| Formula | Space group | Case | Functional | Average DOS within approximately ±0.4 eV of the Fermi level [states/eV per atom] |
|---|---|---|---|---|
| Sn3Ge4 | P1 | - | HSE06 | 0.043 |
| Ti3Mo2Pt | Cmmm | - | OFR2 | 0.844 |
| ordered TiTa0.25Nb0.75C2 | C2/m | - | r²SCAN+D3(BJ)-ATM | 0.295 |
| rock salt tantalum(IV) carbide | Fm-3m | Ru substitutional on Ta (Ru_{Ta}), 1 out of 16 | PBEsol | 0.347 |